- AlGa3O6 in R3, +2% biaxial strain in the (0001) plane: GFN1-xTB (tight binding) energy relative to the unstrained cell 7.455 meV/atom, mean in-plane stress, positive in tension 5.644 GPa
- SbNbTe$_{4}$ in P$\bar{6}$m2, +1.2% uniaxial strain along [1-100]: LDA density of states within about 0.2 eV of the Fermi level 0.875 states/eV per atom, energy relative to the unstrained cell 0.333 meV/atom, uniaxial stress, positive in tension 0.450 GPa
- rock-salt silver chloride: revPBE Poisson's ratio (Hill average) 0.428, longitudinal speed of sound in a polycrystal 2.790 km/s, transverse speed of sound in a polycrystal 0.991 km/s, elastic Debye temperature 117.3 K [experiment: Poisson's ratio = 0.41 (cerargyrite), longitudinal speed of sound = 3.132 km/s (rock salt, 293 K, Hill average of single-crystal constants, ultrasonic pulse), transverse speed of sound = 1.206 km/s (rock salt, 300 K, Hill average of single-crystal constants, ultrasonic pulse), Debye temperature = 183 K (298 K, calorimetric, fitted to room-temperature data)]
- Sc6YN7 in R-3m: r²SCAN calculated smallest direct gap 1.144 eV
- Ba2ZrTiO6 in P4mm: GGA-PBE (remark: doubtful: it includes the strain energy of another functional's geometry) energy relative to the P4/mmm structure 0.47 meV/atom
- Ba2HfPbO6 in P4/mmm, +1.2% uniaxial strain along [001]: GGA-PBE volume 16 Å³ per atom
- Co$_{2}$Fe$_{3}$ in I4/mmm, +0.75% biaxial strain in the (001) plane: revPBE density of states within about 0.2 eV of the Fermi level 0.631 states/eV per atom, spin polarisation near the Fermi level -53.98 %, largest spin moment on one atom 2.780 μB
- PtPd in P4/mmm, on the lattice of PdNi: PET-OMat-S (machine-learned potential) (remark: without LO-TO splitting) top optical phonon 295 cm⁻¹
- NbSbO5 in Cc, -0.8% biaxial strain in the (001) plane: GGA-PBE calculated band gap 2.2 eV
- AlInO$_{3}$ in R32, +2.25% uniaxial strain along [0001], other dimensions held: r²SCAN energy relative to the unstrained cell 4.666 meV/atom, uniaxial stress, positive in tension 6.925 GPa
- K3CuCr2O8 in P-3m1: GGA-PBE (remark: doubtful) hole mass (harmonic mean over directions) 6.914 m_e
- SnCo$_{6}$GeSi in P$\bar{6}$: GGA-PBE net moment 0.6 μB per atom
- MnCoFe$_{4}$ in Pm: LDA net moment 1.9 μB per atom
- Li2S in Fm-3m, on the lattice of Li2Se: PBE+D3(BJ) bulk modulus 24 GPa [experiment: unstrained Li2S (Fm-3m): bulk modulus = 52 GPa]
- MoTaS$_{4}$ in P$\bar{6}$m2, +2% biaxial strain in the (0001) plane: PBE+D3(BJ) volume 19 Å³ per atom
- Ni$_{5}$La$_{3}$Ge in Imma: GGA-PBE energy of formation -0.4 eV per atom